Computed values

gas-phase dissociative ionization e⁻ + BMe2(NHtBu) → BMe(NHtBu)⁺ + CH3 + 2 e⁻ by PBE0-D3(BJ)//ωB97X-D3(BJ) (remark: not checked against measurements) -> 0 K thermochemical threshold energy 9.77 eV
clean RuAl(110) surface, surface Ru atom (bonded to 6 Al and 4 Ru, and to C and Si of the adsorbate; 0.3 Å above the adsorbate-free surface's top heavy atom) beside reacted SiMe3(NHSiMe3) (split into C5H16NSi2 (on Ru) and CH3 (on Ru)), adsorption density 1.00 nm⁻² by PBEsol ΔSCF on r2SCAN+rVV10 geometries (remark: its lab check passed, but had no case like this; other products may be lower) -> Ru 3d5/2 core-level shift with respect to the substrate line 0.36 eV